Calculated properties

1. PRuY (P6₃/mmc): r2SCAN calculated density 6.52 g cm⁻³, energy above the convex hull of competing phases 196 meV per atom, cohesive energy (E_coh) 5.66 eV atom⁻¹, density of states at the Fermi level 0.87 per eV per atom
2. Na₂O₄Se (Fddd): r2SCAN calculated density 3.26 g cm⁻³, energy above the convex hull of competing phases -137 meV per atom, cohesive energy (E_coh) 3.78 eV atom⁻¹ [experiment: density 3.21 g/cm³ (orthorhombic)]
3. Ac₂CoFeO₆ (C2/m): r2SCAN+U calculated density 8.87 g cm⁻³
4. NaOTl (P3m1): r2SCAN calculated density 7.24 g cm⁻³, energy above the convex hull of competing phases -33 meV per atom, cohesive energy (E_coh) 3.09 eV atom⁻¹
5. P₂S₆Sn (C2): r2SCAN+rVV10 calculated density 2.74 g cm⁻³, energy above the convex hull of competing phases 30 meV per atom, cohesive energy (E_coh) 3.57 eV atom⁻¹
6. Li3CuS2 (Ibam): r2SCAN+rVV10 calculated density 2.60 g cm⁻³, energy above the convex hull of competing phases 17 meV per atom, cohesive energy (E_coh) 3.70 eV atom⁻¹
7. K₂Nb₄O₁₁ (Cm): r2SCAN calculated density 4.29 g cm⁻³, cohesive energy (E_coh) 6.23 eV atom⁻¹
8. AlBr₄Cl₄P (P4̄m2): r2SCAN+D4 calculated density 2.88 g cm⁻³